DFT results

## β-Ga<sub>2</sub>O<sub>3</sub>(001) slab in vacuum (6 cation layers, bulk space group C2/m), indexed on a 12.2 × 3.0 × 5.8 Å cell, at +2% biaxial strain, bare
r2SCAN+rVV10 results
remark: not checked against measurements
surface energy γ (mean of both faces, relative to the equally strained crystal): 1.8 J m-2
energy relative to the bulk β (C2/m) phase without strain: 381.1 meV per cation
energy of the equally strained crystal that it was cut from relative to the bulk β (C2/m) phase without strain: 25.0 meV per cation
unsigned vacuum potential jump ΔV<sub>vac</sub> between opposite faces: 0.01 eV

## substrate-free Hf<sub>0.5</sub>Zr<sub>0.5</sub>O<sub>2</sub> film 4 cation layers thick, cut parallel to the (001) plane of the monoclinic P21/c crystal, Hf and Zr in alternate planes, bare
one-shot HSE06 on r2SCAN+rVV10 orbitals and geometries results
remark: not checked against measurements
surface energy γ (mean of both faces): 1.5 J m-2
excess energy over the monoclinic bulk crystal (space group P21/c): 629.8 meV per cation
ΔE<sub>bulk</sub> of the parent phase relative to the m-phase (P21/c): 0.1 meV per cation

## freestanding corundum-type Al<sub>2</sub>O<sub>3</sub> (α phase, R-3c) nanosheet with (10-10) faces and a thickness of 12 cation layers, indexed on a 4.8 × 4.8 × 13.0 Å cell, with 6 HF taken up on each face per 62 Å² cell
LDA on r2SCAN+rVV10 geometries results
remark: not checked against measurements
surface energy γ (mean of both faces, relative to the crystal and free HF at 0 K): -1.4 J m-2
energy with respect to the bulk α phase (corundum, R-3c) and gas-phase HF at 0 K: -219.2 meV per cation
binding energy per adsorbed HF relative to the pristine film (negative for favorable binding): -2.540 eV

## free-standing (112) slab of tetragonal (P42/nmc) ZrO<sub>2</sub> with 8 cation layers, indexed on a 3.6 × 3.6 × 5.2 Å cell, at +1.5% biaxial strain, bare
r2SCAN+rVV10 results
remark: not checked against measurements; it may have no barrier to the lower form; only metastable
surface energy γ (mean of both faces, relative to the equally strained crystal): 1.9 J m-2
total energy minus that of the strain-free bulk P21/c structure: 649.0 meV per cation
energy relative to the most stable structure found for this film: 62 meV per cation
unsigned vacuum potential jump ΔV<sub>vac</sub> between opposite faces: 0.00 eV

## substrate-free HfO<sub>2</sub> film 5 cation layers thick, cut parallel to the (111) plane of the monoclinic P21/c crystal, at +1.5% biaxial strain, bare
r2SCAN+rVV10 results
remark: not checked against measurements
surface energy γ (mean of both faces, relative to the equally strained crystal): 1.8 J m-2
total energy minus that of the strain-free bulk P21/c structure: 572.8 meV per cation
parent-crystal energy at the film's strain, referenced to the bulk monoclinic P21/c phase at zero strain: 16.6 meV per cation
unsigned vacuum potential jump ΔV<sub>vac</sub> between opposite faces: 0.00 eV

## Cu (space group Fm-3m), (7 -1 1)-oriented surface, unreconstructed, vicinal to (100)
GGA-PBEsol results
remark: not checked against measurements
surface energy γ: 1.9 J m-2

## AlNi (space group Pm-3m), (3 3 -1)-oriented surface, unreconstructed, vicinal to (110), second lowest-energy edge termination in PBEsol at midway chemical potentials, whose least coordinated atom is Ni with 7 neighbours, with 0.5 fewer Al atoms per period than the crystal and its terraces would have
RPBE on rescaled PBEsol geometries results
remark: not checked against measurements
surface energy γ (chemical potentials midway between the pure elements' limits): 1.7 J m-2

## (10-10)-cut slab of B4 (wurtzite, P63mc) AlN with 8 cationic layers and vacuum on both sides, bare
r2SCAN+rVV10 results
remark: not checked against measurements
surface energy γ (mean of both faces): 2.6 J m-2
energy referenced to the bulk hexagonal wurtzite (P63mc) crystal: 317.9 meV per cation
unsigned vacuum potential jump ΔV<sub>vac</sub> between opposite faces: 0.00 eV